Relaxed structures from a DFT study of these cases:
- GaCl3 adsorbed on a full inhibitor layer of aniline (bound by aniline + OH* → C6H6N* + H2O; 4.5 per nm²) on amorphous Al2O3 with 7.2 OH per nm²
- the reaction GaCl3 → GaCl2* + Cl* at a full inhibitor layer of aniline (bound by aniline + OH* → C6H6N* + H2O; 4.5 per nm²) on amorphous Al2O3 with 7.2 OH per nm²
- the reaction O-H* + GaCl3 → O-GaCl2* + HCl at a full inhibitor layer of aniline (bound by aniline + OH* → C6H6N* + H2O; 4.5 per nm²) on amorphous Al2O3 with 7.2 OH per nm²
- the reaction [C6H6N]* + GaCl3 → Cl* + [C6H6N]GaCl2 at a full inhibitor layer of aniline (bound by aniline + OH* → C6H6N* + H2O; 4.5 per nm²) on amorphous Al2O3 with 7.2 OH per nm²
- GaCl3 adsorbed on a full inhibitor layer of aniline (bound by aniline + OH* → C6H6N* + H2O; 4.5 per nm²), less one molecule per cell, on amorphous Al2O3 with 7.2 OH per nm²
- the reaction GaCl3 → GaCl2* + Cl* at a full inhibitor layer of aniline (bound by aniline + OH* → C6H6N* + H2O; 4.5 per nm²), less one molecule per cell, on amorphous Al2O3 with 7.2 OH per nm²
- the reaction O-H* + GaCl3 → O-GaCl2* + HCl at a full inhibitor layer of aniline (bound by aniline + OH* → C6H6N* + H2O; 4.5 per nm²), less one molecule per cell, on amorphous Al2O3 with 7.2 OH per nm²
- the reaction [C6H6N]* + GaCl3 → Cl* + [C6H6N]GaCl2 at a full inhibitor layer of aniline (bound by aniline + OH* → C6H6N* + H2O; 4.5 per nm²), less one molecule per cell, on amorphous Al2O3 with 7.2 OH per nm²

They can include metastable forms and reference structures, such as a clean host or a free molecule. Learned potentials proposed many of the starting structures, and made any amorphous part.

A slab (Al36C30Cl3GaH39N5O56), relaxed in r2SCAN+rVV10 with the first 52 atoms held:
170
Lattice="10.3634 0 0 -0.0736 10.699 0 0 0 30" pbc="T T F"
H 0.559 4.656 6
H 9.607 0.713 6.199
H 5.632 10.403 6.731
O 0.467 5.129 6.829
O 9.748 10.666 6.761
H 9.216 6.821 7.071
O 5.081 10.394 7.52
H 5.85 3.325 7.611
H 1.074 0.032 7.696
O 8.667 6.339 7.703
O 9.895 2.857 7.856
O 7.309 9.059 7.923
O 7.394 1.112 8.008
O 5.21 2.731 8.013
O 2.407 3.369 8.13
Al 9.449 4.684 8.081
Al 1.776 5.05 8.104
O 2.843 6.349 8.106
Al 8.641 10.293 8.097
O 1.708 0.529 8.281
Al 1.059 2.227 8.485
Al 5.694 1.061 8.626
O 7.882 4.029 8.639
O 9.609 8.793 8.656
Al 8.473 2.212 8.85
Al 5.698 9.097 8.78
Al 8.071 7.672 8.858
O 3.776 9.044 9.201
Al 3.864 3.176 9.336
O 0.419 4.942 9.326
O 9.387 0.712 9.424
Al 3.141 7.388 9.432
O 4.031 1.361 9.509
O 6.329 7.542 9.528
Al 2.936 10.63 9.5
O 5.972 10.427 9.972
Al 6.879 4.149 10.114
O 0.801 2.328 10.245
O 5.134 4.168 10.174
Al 10.305 8.272 10.16
O 1.593 7.613 10.329
O 9.011 7.104 10.36
O 7.605 2.534 10.503
O 2.728 4.054 10.619
Al 0.226 0.58 10.739
O 4.096 6.629 10.674
Al 0.954 4.024 10.781
O 1.936 10.629 10.955
O 7.274 5.504 11.122
Al 5.875 6.843 11.183
O 9.971 9.604 11.252
Al 4.009 4.947 11.604
Al 5.87 10.103 11.638
Al 8.896 5.932 11.713
O 10.073 4.552 11.956
Al 7.998 1.803 12.089
Al 1.992 7.285 12.083
O 9.722 1.313 12.203
O 6.371 8.454 12.217
O 4.381 10.538 12.512
O 6.867 0.529 12.591
O 2.504 5.671 12.577
O 5.239 5.962 12.62
O 0.283 7.426 12.656
Al 2.541 10.395 12.683
O 4.471 3.584 12.78
Al 10.096 9.124 12.903
O 7.572 3.109 13.148
O 2.743 8.54 13.078
O 2.317 1.419 13.32
O 8.633 5.922 13.516
O 0.877 10.237 13.531
Al 0.356 1.22 13.724
Al 5.989 3.378 13.743
Al 3.511 2.541 13.806
Al 9.739 4.342 13.827
Al 7.095 8.549 13.909
Al 5.412 0.232 14.021
O 8.841 8.574 13.972
Al 2.286 5.415 14.304
Al 5.163 6.181 14.319
O 0.27 2.886 14.362
O 5.086 1.913 14.482
O 0.585 5.517 14.53
Al 9.958 7.028 14.463
H 1.658 3.366 14.844
O 2.618 3.74 14.792
O 6.511 7.17 14.804
O 6.67 10.034 14.848
O 9.387 0.878 14.945
O 6.031 4.727 14.907
O 3.523 6.586 14.912
O 3.985 9.889 14.938
Al 2.865 8.338 14.955
Al 7.658 5.597 15.108
O 1.018 8.034 15.155
O 8.669 4.127 15.308
Al 8.106 0.052 15.826
Al 9.309 2.533 15.81
H 1.959 1.499 15.942
H 6.814 2.11 15.907
H 4.047 10.027 15.898
N 8.879 6.723 16.081
H 0.917 8.064 16.118
H 8.485 7.643 16.316
N 7.541 1.747 16.522
H 4.142 0.89 16.905
N 2.795 8.656 16.883
C 2.082 1.483 17.021
H 1.072 6.179 16.951
H 2.28 9.529 17.023
N 8.73 9.581 17.027
H 5.47 3.292 17.114
H 9.744 9.582 17.052
C 9.318 6.17 17.348
N 10.276 2.552 17.351
H 4.361 6.529 17.484
C 3.304 1.098 17.565
C 0.292 5.976 17.674
H 6.165 9.656 17.683
C 1.049 1.971 17.848
C 7.13 2.137 17.841
C 6.023 2.971 17.992
H 9.771 3.005 18.107
H 7.294 6.029 18.056
C 3.075 8.159 18.113
C 8.342 5.851 18.292
C 3.945 7.058 18.335
C 8.206 9.312 18.294
C 6.829 9.417 18.513
C 3.51 1.062 18.935
H 8.675 1.058 18.879
C 0.646 5.482 18.926
C 7.82 1.713 18.978
H 1.832 9.622 19.099
C 1.262 1.885 19.242
H 1.69 5.322 19.165
H 10.096 8.851 19.213
H 4.469 0.774 19.342
C 5.587 3.339 19.257
C 2.526 8.804 19.256
H 4.674 3.913 19.361
C 9.031 8.981 19.375
C 8.692 5.361 19.54
C 4.339 6.739 19.609
C 2.457 1.431 19.768
H 5.088 5.969 19.756
C 6.31 9.274 19.79
H 0.476 2.228 19.907
C 10.033 5.174 19.862
H 5.249 9.416 19.941
C 7.391 2.107 20.239
H 7.92 5.129 20.262
C 6.269 2.914 20.39
C 2.932 8.492 20.52
C 8.501 8.805 20.643
C 3.849 7.432 20.75
H 2.581 1.393 20.843
H 10.319 4.801 20.837
C 7.136 8.968 20.865
H 7.932 1.754 21.11
H 5.914 3.193 21.375
H 2.553 9.064 21.359
Cl 2.82 4.138 21.456
H 9.162 8.542 21.46
H 4.547 7.537 21.582
H 6.728 8.859 21.862
Ga 2.882 6.14 22.27
Cl 0.931 6.95 22.711
Cl 4.27 6.301 23.916

A slab (Al36C30Cl3GaH39N5O56), relaxed in r2SCAN+rVV10 with the first 52 atoms held:
170
Lattice="10.3634 0 0 -0.0736 10.699 0 0 0 30" pbc="T T F"
H 0.559 4.656 6
H 9.607 0.713 6.199
H 5.632 10.403 6.731
O 0.467 5.129 6.829
O 9.748 10.666 6.761
H 9.216 6.821 7.071
O 5.081 10.394 7.52
H 5.85 3.325 7.611
H 1.074 0.032 7.696
O 8.667 6.339 7.703
O 9.895 2.857 7.856
O 7.309 9.059 7.923
O 7.394 1.112 8.008
O 5.21 2.731 8.013
O 2.407 3.369 8.13
Al 9.449 4.684 8.081
Al 1.776 5.05 8.104
O 2.843 6.349 8.106
Al 8.641 10.293 8.097
O 1.708 0.529 8.281
Al 1.059 2.227 8.485
Al 5.694 1.061 8.626
O 7.882 4.029 8.639
O 9.609 8.793 8.656
Al 8.473 2.212 8.85
Al 5.698 9.097 8.78
Al 8.071 7.672 8.858
O 3.776 9.044 9.201
Al 3.864 3.176 9.336
O 0.419 4.942 9.326
O 9.387 0.712 9.424
Al 3.141 7.388 9.432
O 4.031 1.361 9.509
O 6.329 7.542 9.528
Al 2.936 10.63 9.5
O 5.972 10.427 9.972
Al 6.879 4.149 10.114
O 0.801 2.328 10.245
O 5.134 4.168 10.174
Al 10.305 8.272 10.16
O 1.593 7.613 10.329
O 9.011 7.104 10.36
O 7.605 2.534 10.503
O 2.728 4.054 10.619
Al 0.226 0.58 10.739
O 4.096 6.629 10.674
Al 0.954 4.024 10.781
O 1.936 10.629 10.955
O 7.274 5.504 11.122
Al 5.875 6.843 11.183
O 9.971 9.604 11.252
Al 4.009 4.947 11.604
Al 5.866 10.113 11.639
Al 8.895 5.934 11.71
O 10.07 4.554 11.953
Al 7.999 1.808 12.089
Al 1.993 7.278 12.08
O 9.719 1.306 12.213
O 6.367 8.464 12.22
O 4.382 10.564 12.512
O 6.87 0.537 12.588
O 2.488 5.655 12.568
O 5.244 5.953 12.61
O 0.284 7.423 12.659
Al 2.546 10.397 12.681
O 4.466 3.586 12.8
Al 10.1 9.123 12.9
O 2.749 8.542 13.059
O 7.577 3.113 13.155
O 2.319 1.415 13.345
O 8.635 5.924 13.516
O 0.879 10.237 13.525
Al 0.367 1.22 13.726
Al 3.516 2.536 13.83
Al 5.993 3.375 13.761
Al 9.731 4.349 13.822
Al 7.095 8.57 13.911
Al 5.417 0.245 14.03
O 8.843 8.582 13.971
O 0.257 2.89 14.338
Al 2.281 5.397 14.3
Al 5.165 6.179 14.305
O 5.097 1.922 14.506
O 0.582 5.516 14.548
Al 9.966 7.034 14.469
O 2.613 3.724 14.824
O 6.505 7.18 14.785
H 1.658 3.354 14.872
O 6.034 4.733 14.914
O 3.52 6.571 14.858
Al 2.883 8.325 14.932
O 4.019 9.889 14.917
O 6.696 10.07 14.853
O 9.45 0.875 15.022
Al 7.654 5.606 15.097
O 1.024 8.052 15.147
O 8.666 4.133 15.317
Al 9.352 2.56 15.82
Al 8.123 0.059 15.86
H 4.13 9.877 15.886
N 8.858 6.746 16.067
H 0.964 8.065 16.114
H 6.855 2.186 16.209
H 8.449 7.672 16.261
H 1.682 0.892 16.385
N 7.658 1.754 16.665
N 2.944 8.555 16.833
H 4.618 6.431 16.993
H 2.364 9.333 17.139
H 9.621 9.41 17.148
N 8.617 9.516 17.059
H 1.017 6.456 17.153
C 1.988 1.353 17.324
N 0.069 2.863 17.279
C 9.239 6.27 17.376
H 3.753 0.144 17.507
H 6.013 9.718 17.56
H 5.71 3.172 17.826
C 0.192 6.248 17.823
C 3.155 0.93 17.949
C 1.181 2.374 17.884
H 10.024 3.595 17.854
H 7.186 5.956 17.922
C 4.202 6.759 17.936
C 3.323 7.852 17.971
C 7.501 2.009 18.073
C 8.22 5.91 18.257
C 7.994 9.297 18.297
C 6.615 9.486 18.437
C 6.44 2.783 18.533
H 9.264 0.921 18.658
C 8.427 1.517 18.995
H 5.256 5.273 19.033
C 3.592 1.483 19.141
C 1.613 2.898 19.121
C 0.471 5.932 19.15
C 4.565 6.103 19.102
C 2.836 8.245 19.23
H 9.8 8.756 19.322
H 2.157 9.089 19.293
C 8.735 8.939 19.425
H 1.499 5.935 19.484
H 4.514 1.164 19.601
H 1.01 3.653 19.604
C 8.499 5.584 19.575
C 2.808 2.495 19.714
C 6.018 9.398 19.685
H 4.954 9.565 19.782
C 6.29 3.022 19.896
C 9.811 5.61 20.031
H 5.447 3.604 20.249
H 7.69 5.333 20.248
C 8.271 1.763 20.349
C 4.08 6.505 20.342
C 3.214 7.593 20.393
H 3.22 3.117 20.511
C 8.128 8.829 20.665
C 7.196 2.512 20.811
C 6.767 9.076 20.809
H 8.991 1.35 21.044
H 10.036 5.363 21.062
Cl 0.811 10.473 21.092
H 4.384 5.996 21.249
H 2.822 7.943 21.342
H 8.729 8.561 21.526
Ga 2.134 1.417 21.646
H 6.291 9.013 21.78
H 7.064 2.688 21.871
Cl 4.034 0.909 22.498
Cl 1.104 3.046 22.595

A slab (Al36C30Cl3GaH39N5O56), relaxed in r2SCAN+rVV10 with the first 52 atoms held:
170
Lattice="10.3634 0 0 -0.0736 10.699 0 0 0 30" pbc="T T F"
H 0.559 4.656 6
H 9.607 0.713 6.199
H 5.632 10.403 6.731
O 0.467 5.129 6.829
O 9.748 10.666 6.761
H 9.216 6.821 7.071
O 5.081 10.394 7.52
H 5.85 3.325 7.611
H 1.074 0.032 7.696
O 8.667 6.339 7.703
O 9.895 2.857 7.856
O 7.309 9.059 7.923
O 7.394 1.112 8.008
O 5.21 2.731 8.013
O 2.407 3.369 8.13
Al 9.449 4.684 8.081
Al 1.776 5.05 8.104
O 2.843 6.349 8.106
Al 8.641 10.293 8.097
O 1.708 0.529 8.281
Al 1.059 2.227 8.485
Al 5.694 1.061 8.626
O 7.882 4.029 8.639
O 9.609 8.793 8.656
Al 8.473 2.212 8.85
Al 5.698 9.097 8.78
Al 8.071 7.672 8.858
O 3.776 9.044 9.201
Al 3.864 3.176 9.336
O 0.419 4.942 9.326
O 9.387 0.712 9.424
Al 3.141 7.388 9.432
O 4.031 1.361 9.509
O 6.329 7.542 9.528
Al 2.936 10.63 9.5
O 5.972 10.427 9.972
Al 6.879 4.149 10.114
O 0.801 2.328 10.245
O 5.134 4.168 10.174
Al 10.305 8.272 10.16
O 1.593 7.613 10.329
O 9.011 7.104 10.36
O 7.605 2.534 10.503
O 2.728 4.054 10.619
Al 0.226 0.58 10.739
O 4.096 6.629 10.674
Al 0.954 4.024 10.781
O 1.936 10.629 10.955
O 7.274 5.504 11.122
Al 5.875 6.843 11.183
O 9.971 9.604 11.252
Al 4.009 4.947 11.604
Al 5.871 10.105 11.639
Al 8.894 5.932 11.712
O 10.074 4.555 11.955
Al 7.999 1.804 12.089
Al 1.993 7.285 12.083
O 9.722 1.312 12.202
O 6.373 8.455 12.217
O 4.381 10.539 12.513
O 6.867 0.532 12.59
O 2.502 5.669 12.575
O 5.24 5.961 12.617
O 0.285 7.43 12.661
Al 2.541 10.395 12.683
O 4.471 3.584 12.781
Al 10.094 9.128 12.902
O 7.574 3.111 13.148
O 2.746 8.538 13.079
O 2.314 1.421 13.317
O 8.634 5.927 13.515
O 0.877 10.237 13.53
Al 0.358 1.221 13.722
Al 5.99 3.377 13.745
Al 3.509 2.541 13.805
Al 9.738 4.347 13.825
Al 7.094 8.55 13.909
Al 5.406 0.231 14.024
O 8.84 8.579 13.974
Al 2.286 5.415 14.303
Al 5.165 6.178 14.316
O 0.264 2.888 14.356
O 5.083 1.913 14.482
O 0.586 5.52 14.534
Al 9.961 7.033 14.464
O 2.62 3.74 14.794
O 6.511 7.169 14.802
O 6.666 10.034 14.846
O 9.389 0.876 14.944
H 1.664 3.368 14.858
O 6.032 4.727 14.905
O 3.526 6.582 14.904
O 3.974 9.894 14.94
Al 2.871 8.334 14.955
Al 7.658 5.599 15.107
O 1.024 8.038 15.166
O 8.669 4.134 15.307
Al 8.101 0.057 15.822
Al 9.31 2.538 15.8
H 6.808 2.115 15.902
H 4.029 10.038 15.9
H 1.967 1.503 15.952
N 8.877 6.73 16.082
H 0.933 8.019 16.131
H 8.475 7.648 16.309
N 7.54 1.755 16.511
H 4.124 0.847 16.944
N 2.829 8.602 16.893
C 2.072 1.472 17.032
H 1.064 6.181 16.973
N 8.72 9.582 17.025
H 9.734 9.557 17.019
H 5.437 3.252 17.124
H 2.267 9.435 17.079
N 10.288 2.59 17.336
C 9.307 6.195 17.36
H 4.578 6.586 17.371
C 3.277 1.057 17.591
C 0.279 6.009 17.699
C 1.037 1.974 17.848
C 7.134 2.143 17.834
H 6.178 9.734 17.77
C 6.007 2.945 17.997
H 7.28 6.063 18.048
H 9.783 3.052 18.086
C 3.191 8.088 18.095
C 8.324 5.898 18.304
C 4.153 7.056 18.252
C 8.23 9.349 18.312
C 6.866 9.493 18.579
H 8.726 1.113 18.85
C 3.458 1.003 18.964
C 7.853 1.742 18.96
C 0.624 5.561 18.971
C 1.224 1.869 19.244
H 1.666 5.413 19.225
H 10.139 8.859 19.169
H 1.857 9.402 19.171
C 5.575 3.301 19.268
C 2.621 8.64 19.278
H 4.41 0.708 19.383
H 4.656 3.862 19.384
C 9.084 9.018 19.37
C 4.636 6.748 19.499
C 8.664 5.451 19.572
H 5.462 6.052 19.598
C 2.401 1.384 19.784
H 0.435 2.226 19.899
C 10.004 5.287 19.912
C 6.392 9.389 19.876
H 5.34 9.559 20.063
C 7.427 2.12 20.226
H 7.887 5.24 20.297
C 6.282 2.891 20.39
C 3.08 8.311 20.518
C 4.123 7.358 20.676
C 8.597 8.879 20.659
H 2.51 1.339 20.861
H 10.285 4.946 20.9
C 7.246 9.08 20.928
H 7.987 1.786 21.092
H 5.938 3.167 21.379
H 4.867 7.581 21.447
H 2.672 8.799 21.395
Cl 2.695 4.158 21.459
H 9.278 8.616 21.46
H 6.87 8.997 21.941
Ga 3.682 5.907 22.244
Cl 5.701 5.459 22.911
Cl 2.523 7.037 23.661

A slab (Al36C30Cl3GaH39N5O56), relaxed in r2SCAN+rVV10 with the first 52 atoms held:
170
Lattice="10.3634 0 0 -0.0736 10.699 0 0 0 30" pbc="T T F"
H 0.559 4.656 6
H 9.607 0.713 6.199
H 5.632 10.403 6.731
O 0.467 5.129 6.829
O 9.748 10.666 6.761
H 9.216 6.821 7.071
O 5.081 10.394 7.52
H 5.85 3.325 7.611
H 1.074 0.032 7.696
O 8.667 6.339 7.703
O 9.895 2.857 7.856
O 7.309 9.059 7.923
O 7.394 1.112 8.008
O 5.21 2.731 8.013
O 2.407 3.369 8.13
Al 9.449 4.684 8.081
Al 1.776 5.05 8.104
O 2.843 6.349 8.106
Al 8.641 10.293 8.097
O 1.708 0.529 8.281
Al 1.059 2.227 8.485
Al 5.694 1.061 8.626
O 7.882 4.029 8.639
O 9.609 8.793 8.656
Al 8.473 2.212 8.85
Al 5.698 9.097 8.78
Al 8.071 7.672 8.858
O 3.776 9.044 9.201
Al 3.864 3.176 9.336
O 0.419 4.942 9.326
O 9.387 0.712 9.424
Al 3.141 7.388 9.432
O 4.031 1.361 9.509
O 6.329 7.542 9.528
Al 2.936 10.63 9.5
O 5.972 10.427 9.972
Al 6.879 4.149 10.114
O 0.801 2.328 10.245
O 5.134 4.168 10.174
Al 10.305 8.272 10.16
O 1.593 7.613 10.329
O 9.011 7.104 10.36
O 7.605 2.534 10.503
O 2.728 4.054 10.619
Al 0.226 0.58 10.739
O 4.096 6.629 10.674
Al 0.954 4.024 10.781
O 1.936 10.629 10.955
O 7.274 5.504 11.122
Al 5.875 6.843 11.183
O 9.971 9.604 11.252
Al 4.009 4.947 11.604
Al 5.874 10.11 11.629
Al 8.9 5.928 11.709
O 10.042 4.513 11.949
Al 8.024 1.8 12.083
Al 1.997 7.277 12.079
O 6.376 8.455 12.198
O 9.747 1.317 12.255
O 4.385 10.565 12.476
O 6.887 0.534 12.577
O 2.506 5.676 12.598
O 5.247 5.951 12.6
O 0.271 7.402 12.649
O 4.525 3.533 12.7
Al 2.54 10.419 12.673
Al 10.111 9.11 12.908
O 2.719 8.576 13.035
O 7.657 3.108 13.183
O 2.288 1.448 13.262
O 8.61 5.905 13.519
O 0.866 10.229 13.583
Al 6.012 3.373 13.705
Al 0.375 1.206 13.799
Al 3.52 2.546 13.764
Al 9.646 4.278 13.808
Al 7.098 8.527 13.873
Al 5.416 0.235 13.99
O 8.849 8.565 13.985
Al 5.153 6.18 14.292
O 5.126 1.915 14.444
Al 2.29 5.448 14.36
O 0.22 2.865 14.504
O 0.538 5.43 14.477
Al 9.968 6.974 14.461
O 2.778 3.799 14.732
O 6.037 4.729 14.845
O 3.56 6.678 14.841
O 6.503 7.169 14.781
O 6.666 10.001 14.81
Al 2.889 8.379 14.913
O 4.029 9.903 14.864
O 9.342 0.886 15.073
Al 7.615 5.623 15.089
O 1.054 7.935 15.129
O 8.605 4.127 15.357
H 4.06 9.98 15.839
Al 7.974 10.654 15.837
H 6.648 1.96 15.939
Al 9.032 2.5 15.917
Ga 1.442 3.291 16.017
N 8.828 6.749 16.084
H 1.019 7.977 16.097
H 8.468 7.705 16.208
Cl 2.308 1.305 16.435
N 7.38 1.626 16.573
N 2.836 8.831 16.81
H 2.284 9.682 16.901
H 4.886 0.895 16.968
Cl 2.031 5.281 16.987
N 8.613 9.541 17.127
H 9.627 9.504 17.152
N 10.254 3.062 17.313
H 9.946 4.03 17.448
H 3.825 4.694 17.515
H 7.098 5.293 17.463
C 9 6.315 17.451
H 4.464 6.821 17.559
H 6.043 9.153 17.736
Cl 4.948 4.089 17.823
C 5.392 1.121 17.898
C 6.714 1.556 17.861
H 0.488 7.345 17.864
C 7.971 5.582 18.043
C 3.035 8.334 18.087
C 10.052 6.729 18.258
H 10.003 0.61 18.429
C 3.88 7.252 18.363
C 8.082 9.299 18.406
C 0.381 2.612 18.601
C 6.708 9.147 18.595
C 0.194 1.309 19.043
C 7.336 1.928 19.042
H 8.351 2.296 19.036
H 1.773 9.812 18.998
H 3.649 0.776 19.088
C 4.69 1.076 19.088
H 1.202 4.527 19.12
C 2.379 8.931 19.181
C 1.063 3.506 19.43
C 7.988 5.259 19.392
H 9.981 9.266 19.386
C 8.909 9.228 19.529
C 10.081 6.401 19.607
C 3.981 6.736 19.648
H 7.159 4.704 19.813
H 4.639 5.894 19.821
C 6.184 9.031 19.873
H 5.113 8.982 19.998
C 6.642 1.848 20.245
C 9.055 5.666 20.18
H 0.551 6.744 20.208
C 0.666 0.925 20.295
C 5.318 1.433 20.274
C 2.507 8.432 20.467
C 1.56 3.109 20.66
C 3.287 7.305 20.711
H 0.395 10.623 20.65
C 8.386 9.071 20.801
C 7.012 8.991 20.986
C 1.362 1.81 21.104
H 4.777 1.388 21.212
H 7.148 2.128 21.162
H 9.081 5.424 21.236
H 2.096 3.829 21.268
H 1.988 8.925 21.283
H 3.389 6.906 21.713
H 9.058 9.009 21.651
H 6.59 8.895 21.979
H 1.73 1.491 22.071

A slab (Al36C30Cl2GaH38N5O56), relaxed in r2SCAN+rVV10 with the first 52 atoms held:
168
Lattice="10.3634 0 0 -0.0736 10.699 0 0 0 30" pbc="T T F"
H 0.559 4.656 6
H 9.607 0.713 6.199
H 5.632 10.403 6.731
O 0.467 5.129 6.829
O 9.748 10.666 6.761
H 9.216 6.821 7.071
O 5.081 10.394 7.52
H 5.85 3.325 7.611
H 1.074 0.032 7.696
O 8.667 6.339 7.703
O 9.895 2.857 7.856
O 7.309 9.059 7.923
O 7.394 1.112 8.008
O 5.21 2.731 8.013
O 2.407 3.369 8.13
Al 9.449 4.684 8.081
Al 1.776 5.05 8.104
O 2.843 6.349 8.106
Al 8.641 10.293 8.097
O 1.708 0.529 8.281
Al 1.059 2.227 8.485
Al 5.694 1.061 8.626
O 7.882 4.029 8.639
O 9.609 8.793 8.656
Al 8.473 2.212 8.85
Al 5.698 9.097 8.78
Al 8.071 7.672 8.858
O 3.776 9.044 9.201
Al 3.864 3.176 9.336
O 0.419 4.942 9.326
O 9.387 0.712 9.424
Al 3.141 7.388 9.432
O 4.031 1.361 9.509
O 6.329 7.542 9.528
Al 2.936 10.63 9.5
O 5.972 10.427 9.972
Al 6.879 4.149 10.114
O 0.801 2.328 10.245
O 5.134 4.168 10.174
Al 10.305 8.272 10.16
O 1.593 7.613 10.329
O 9.011 7.104 10.36
O 7.605 2.534 10.503
O 2.728 4.054 10.619
Al 0.226 0.58 10.739
O 4.096 6.629 10.674
Al 0.954 4.024 10.781
O 1.936 10.629 10.955
O 7.274 5.504 11.122
Al 5.875 6.843 11.183
O 9.971 9.604 11.252
Al 4.009 4.947 11.604
Al 5.869 10.108 11.627
Al 8.9 5.929 11.713
O 10.075 4.535 11.976
Al 8.011 1.803 12.087
Al 1.996 7.287 12.082
O 9.737 1.317 12.248
O 6.371 8.455 12.198
O 4.375 10.568 12.469
O 6.881 0.532 12.561
O 2.491 5.672 12.578
O 5.245 5.947 12.608
O 4.485 3.55 12.723
O 0.282 7.422 12.672
Al 2.537 10.418 12.673
Al 10.102 9.126 12.909
O 2.731 8.571 13.041
O 7.608 3.094 13.184
O 2.277 1.456 13.256
O 8.65 5.928 13.523
O 0.873 10.236 13.566
Al 5.983 3.382 13.704
Al 0.379 1.212 13.779
Al 3.495 2.548 13.794
Al 9.743 4.337 13.844
Al 7.093 8.554 13.876
Al 5.389 0.245 13.984
O 8.844 8.583 13.991
Al 2.306 5.436 14.325
Al 5.148 6.18 14.304
O 5.109 1.923 14.44
O 0.221 2.858 14.504
Al 9.978 7.028 14.487
O 0.584 5.492 14.578
O 2.759 3.809 14.762
O 3.536 6.651 14.845
O 6.51 7.17 14.761
O 6.649 10.038 14.786
O 6.032 4.729 14.876
Al 2.89 8.375 14.924
O 4.014 9.9 14.863
O 9.355 0.835 15.073
Al 7.63 5.628 15.065
O 1.044 8.016 15.158
O 8.646 4.165 15.329
H 6.698 2.063 15.831
Al 9.107 2.517 15.789
H 4.039 9.989 15.837
Al 7.991 0.014 15.856
N 8.818 6.766 16.095
H 1.051 7.984 16.127
Ga 1.602 3.248 16.188
H 8.376 7.685 16.24
Cl 2.591 1.297 16.442
N 7.408 1.766 16.502
N 2.933 8.667 16.838
H 5.132 3.107 16.915
H 5.118 7.109 16.975
H 2.311 9.406 17.16
N 8.174 9.503 17.194
H 5.628 10.293 17.179
N 10.288 2.904 17.255
Cl 2.307 4.921 17.423
C 9.074 6.327 17.445
H 0.032 0.26 17.522
H 10.03 3.851 17.544
H 7.308 5.085 17.502
H 9.098 9.221 17.494
C 6.849 2.136 17.781
C 5.633 2.816 17.833
H 0.547 7.425 17.782
C 4.529 7.139 17.885
C 3.385 7.947 17.938
C 8.145 5.491 18.067
C 5.982 9.959 18.15
C 10.129 6.81 18.216
C 7.285 9.468 18.281
C 0.241 0.784 18.445
C 0.25 2.175 18.445
H 5.829 5.816 18.925
H 8.392 1.213 18.955
C 7.474 1.778 18.973
C 4.947 6.43 18.996
C 5.036 3.096 19.057
H 4.084 3.613 19.07
H 4.163 10.513 19.115
C 2.74 8.049 19.178
C 5.148 10.081 19.247
H 1.9 8.727 19.261
C 8.226 5.187 19.418
C 7.687 9.018 19.544
C 0.454 0.09 19.625
C 0.574 2.856 19.614
H 0.625 3.936 19.603
C 10.213 6.511 19.571
H 0.291 9.71 19.631
H 8.675 8.594 19.666
H 7.478 4.545 19.864
H 0.683 6.895 20.141
C 6.88 2.066 20.192
C 5.654 2.72 20.243
C 9.255 5.717 20.182
C 4.269 6.506 20.207
C 3.169 7.346 20.292
C 5.57 9.668 20.502
C 6.837 9.114 20.635
C 0.745 0.766 20.804
C 0.823 2.152 20.786
H 7.374 1.748 21.102
H 4.618 5.948 21.067
H 5.179 2.927 21.195
H 9.322 5.491 21.239
H 2.65 7.47 21.237
H 4.912 9.756 21.357
H 7.177 8.756 21.601
H 0.91 0.217 21.722
H 1.068 2.698 21.69
